First-principles data

formula & symmetry & functional & result \\
\hline
Y$_{5}$ZrBi$_{6}$ & C2/m, No. 12 & r2SCAN+rVV10 & mean Bader charge (Y) 1.68 e; mean Bader charge (Zr) 1.55 e; mean Bader charge (Bi) -1.66 e \\
LiSbTeO$_{6}$ & P$\bar{3}$1c, No. 163 & DFT-r2SCAN & mean Bader charge (Li) 0.93 e; mean Bader charge (Sb) 3.05 e; mean Bader charge (Te) 3.40 e; mean Bader charge (O) -1.23 e \\
CaYZnAl & P4mm, No. 99 & DFT-r2SCAN & mean Bader charge (Ca) 1.28 e; mean Bader charge (Y) 1.42 e; mean Bader charge (Zn) -1.31 e; mean Bader charge (Al) -1.39 e \\
W2RhPt5 & Amm2 & DFT-r2SCAN & mean Bader charge (W) 1.36 e; mean Bader charge (Rh) -0.18 e; mean Bader charge (Pt) -0.51 e \\
La$_{2}$Pt$_{4}$CuZn$_{3}$ & P$\bar{4}$m2, No. 115 & DFT-r2SCAN & mean Bader charge (La) 1.69 e; mean Bader charge (Pt) -1.09 e; mean Bader charge (Cu) 0.07 e; mean Bader charge (Zn) 0.31 e \\
Ca$_{2}$TiIr$_{4}$Ge$_{3}$ & P$\bar{4}$m2, No. 115 & DFT-r2SCAN & mean Bader charge (Ca) 1.43 e; mean Bader charge (Ti) 1.44 e; mean Bader charge (Ir) -1.23 e; mean Bader charge (Ge) 0.21 e \\
SrRh3Si7 & R-3c & DFT-r2SCAN & mean Bader charge (Sr) 1.32 e; mean Bader charge (Rh) -1.07 e; mean Bader charge (Si) 0.27 e \\
Y$_{4}$Sb$_{3}$Te & Pmmm, No. 47 & r2SCAN+rVV10 & mean Bader charge (Y) 1.72 e; mean Bader charge (Sb) -1.81 e; mean Bader charge (Te) -1.47 e \\